Calculated properties

Within DFT (r2SCAN), tetragonal Mg3AgSn2 (space group P4/mmm, tetragonal) is found to have a computed band gap of 0.00 eV.
Within hybrid DFT (HSE06), tetragonal Ca2Ga2SiO6(OH)2 (space group I-42m, tetragonal) is found to have a computed band gap of 5.54 eV.
Within hybrid DFT (HSE06), rhombohedral KNa2SmI6 (space group R3, rhombohedral) (remark: 4f levels left out) is found to have a computed band gap of 4.39 eV.
triclinic InSe3 (space group P1, triclinic) was studied in GW (G0W0@r2SCAN), where its computed band gap equals 1.66 eV.
Within hybrid DFT (HSE06), monoclinic K2FeCl4 (space group P21, monoclinic) is found to have a computed band gap of 3.70 eV.
Within DFT (r2SCAN), cubic Tb5Mg24 (space group I-43m, cubic) (remark: 4f levels left out) is found to have a computed band gap of 0.00 eV.
monoclinic Ca5Ti2N6 (space group C2/c, monoclinic) was studied in hybrid DFT (HSE06), where its computed band gap equals 2.79 eV.
monoclinic K2Sc2SnO6 (space group C2/m, monoclinic) was studied in hybrid DFT (HSE06), where its computed band gap equals 5.32 eV.
monoclinic Li5NbO5 (space group C2/m, monoclinic) was studied in DFT (r2SCAN), where its computed band gap equals 3.59 eV.
Within r2SCAN+U+rVV10, monoclinic NiH2P2O6·6H2O (space group P21/c, monoclinic) is found to have a computed band gap of 5.08 eV.
Within hybrid DFT (HSE06), orthorhombic Sr3Al2Si3 (space group Cmcm, orthorhombic) is found to have a computed band gap of 0.00 eV.
Within DFT (r2SCAN), La5Pd5Cu2 (space group C2/m) is found to have a computed band gap of 0.00 eV.
Within hybrid DFT (HSE06), monoclinic Cs2CaCrBr6 (space group C2/m, monoclinic) is found to have a computed band gap of 2.89 eV.
Within hybrid DFT (HSE06), TiSnSe (space group P4/nmm) is found to have a computed band gap of 0.00 eV.
rhombohedral K5CuAs2 (space group R-3m, rhombohedral) was studied in hybrid DFT (HSE06), where its computed band gap equals 1.46 eV.
monoclinic Rb3Pm2AcSe6 (space group C2/m, monoclinic) was studied in hybrid DFT (HSE06) (remark: 4f levels left out), where its computed band gap equals 2.88 eV.
Within hybrid DFT (HSE06), orthorhombic PtS2 (space group Pbca, orthorhombic) is found to have a computed band gap of 1.91 eV. As measured, PtS2 (P-3m1) has a band gap of 0.95 eV (layer-type structure).
TiGaSb (space group P4/nmm) was studied in DFT (r2SCAN), where its computed band gap equals 0.00 eV.
Na3Bi2CrSe6 (space group C2/m) was studied in r2SCAN+rVV10, where its computed band gap equals 1.04 eV.
ScTi2Zn2 (space group C2/m) was studied in DFT (r2SCAN), where its computed band gap equals 0.00 eV.
Within hybrid DFT (HSE06), orthorhombic CaSn3S4 (space group Cmmm, orthorhombic) is found to have a computed band gap of 0.00 eV.
GdAcO3 (space group Pnma) was studied in hybrid DFT (HSE06), where its computed band gap equals 5.58 eV.
Within r2SCAN+rVV10, C8H7N3O3S (space group P-1) is found to have a computed band gap of 2.96 eV.
Within DFT (r2SCAN), V7S8 (space group P3121) is found to have a computed band gap of 0.08 eV.
Sr2MgWN4 (space group Pmmn) was studied in hybrid DFT (HSE06), where its computed band gap equals 2.69 eV.
Within hybrid DFT (HSE06), C5H11IN2OS (space group P-1) is found to have a computed band gap of 4.56 eV.
monoclinic Cu2PtO5 (space group C2/c, monoclinic) was studied in hybrid DFT (HSE06), where its computed band gap equals 0.94 eV.
Within hybrid DFT (HSE06), hexagonal Ba2Sr3Ge3Si4 (space group P-62m, hexagonal) is found to have a computed band gap of 0.00 eV.
monoclinic C7H3N4I (space group P21, monoclinic) was studied in hybrid DFT (HSE06), where its computed band gap equals 3.44 eV.
Sr3LaSi8 (space group P-4m2) was studied in DFT (r2SCAN), where its computed band gap equals 0.00 eV.
orthorhombic LaCuNb2O7Cl (space group Pbam, orthorhombic) was studied in hybrid DFT (HSE06), where its computed band gap equals 2.86 eV.
Within hybrid DFT (HSE06), rhombohedral K4YAc3O8 (space group R-3m, rhombohedral) is found to have a computed band gap of 4.44 eV.